DFT results

formula	space group	system	functional	remark	result	expt.
ordered Hf$_{0.5}$Ti$_{0.5}$Mo$_{0.5}$W$_{0.5}$O$_4$	Pm, No. 6	-	DFT-PBEsol	doubtful	max. atomic spin moment m$_s$ 1.076 Bohr magnetons	-
ordered In$_{0.5}$Ga$_{0.5}$Te	R$\bar{3}$m, No. 166	-	RPBE	-	cell volume per atom 30.1 Å³ per atom	-
PtIrSi$_2$	P2$_1$/m, No. 11	-	DFT-PBEsol	-	enthalpy of formation -0.79 eV atom⁻¹	-
CdMgO2	R-3m	-	DFT-PBEsol	-	calculated energy gap 1.35 eV	-
Al$_2$NiCo(110) surface	P4/mmm, No. 123	4.1 Å film	DFT-PBE	-	near-Fermi-level density of states (DOS, window half-width ≈ 0.2 eV) 0.789 states/eV per atom; max. atomic spin moment m$_s$ 0.000 Bohr magnetons	-
Hf$_3$S$_5$Se	Cm, No. 8	-	PBE+D3(BJ)	-	cell volume per atom 22.1 Å³ per atom	-
AlBN$_2$	P$\bar{4}$m2, No. 115	zinc on the aluminum site (Zn$_{Al}$), 1 in 8	PBE+D3	doubtful: it includes the strain energy of another functional's geometry	substitution energy E$_{sub}$ 3.78 eV	-
SnGeSiN$_4$	Pm, No. 6	neutral tin monovacancy (V$_{Sn}$) (site 1 of 2), 28-atom cell	LAK	doubtful	calculated widest DOS gap near the Fermi level E$_F$ 0.700 eV	-
chalcopyrite AlCuSe$_2$(110) surface	-	10.0 Å film	r2SCAN+D3(BJ)-ATM	-	conduction band minimum below the vacuum level 4.00 eV	-
zinc-blende FeN(110) surface	F$\bar{4}$3m, No. 216	10.3 Å film	DFT-PBEsol	doubtful	mean nearest-neighbour distance 1.775 Å; vertical distance between the film's topmost and bottommost nuclei 8.988 Å; minimum nearest-neighbour distance 1.733 Å	-
NiPtTi$_2$Si$_2$(010) surface	P2$_1$/m, No. 11	5.6 Å film	MACE-MPA-0 (machine-learned potential)	-	γ$_{surf}$ 2.26 J/m^2	-
rhombohedral MoS$_2$	-	freestanding sheet, 5 layers	PBE+D2	-	calculated energy gap 0.79 eV	-
fluorite-type Ga$_2$Au(111) surface	-	7.0 Å film	DFT-PBE	doubtful: it includes the strain energy of another functional's geometry	γ$_{surf}$ 0.68 J/m^2	-
PbPdCa	P$\bar{6}$2m, No. 189	gold on the palladium site (Au$_{Pd}$) (next to 3 Ca and 6 Pb), 16.7% Au	DFT-PBE	-	near-Fermi-level density of states (DOS, window half-width ≈ 0.4 eV) 0.453 states/eV per atom	-
CdPbSeTe	R3m, No. 160	-	DFT-PBEsol	-	bulk elastic modulus 56 GPa	-
Au2O3	Fdd2	(010) surface, 6.4 Å film	HSE06@PBE	-	conduction band minimum below the vacuum level 6.32 eV	-
MoSeTe	R3m	sheet, 2 layers	r2SCAN+D3(BJ)	-	effective mass of electrons 0.58 m0	-
ordered Ga$_{1.5}$Al$_{0.5}$AsBi(010) surface	Cm, No. 8	6.5 Å film	PET-MAD-S 1.6+D3(BJ) (machine-learned potential)	-	γ$_{surf}$ 0.63 J/m^2	-
MnMgO$_3$	R$\bar{3}$, No. 148	zinc on the magnesium site (Zn$_{Mg}$), 1 in 8	DFT-PBEsol	-	total spin moment m$_s$ of the cell 0.000 Bohr magnetons; max. atomic spin moment m$_s$ 2.367 Bohr magnetons	-
SnO$_2$	P6$_3$mc, No. 186	freestanding sheet, 3 layers	r2SCAN+D3(BJ)	doubtful	conduction band minimum below the vacuum level 5.96 eV	SnO2 (P42/mnm): electron affinity 4.8 eV
GeSiN$_2$O	Cc, No. 9	-	DFT (LDA)	doubtful: it includes the strain energy of another functional's geometry	enthalpy of formation -1.41 eV atom⁻¹	-
ScLaH$_4$	R$\bar{3}$m, No. 166	-	PET-OMat-S (machine-learned potential)	-	enthalpy of formation -0.59 eV atom⁻¹	-
GeSb$_2$Se$_4$	R3m, No. 160	-	r2SCAN+rVV10	-	effective mass of electrons 0.17 m0	-
Ru$_2$TaTi(110) surface	Fm$\bar{3}$m, No. 225	6.6 Å film	DFT-PBE	doubtful: it includes the strain energy of another functional's geometry	γ$_{surf}$ 2.30 J/m^2	-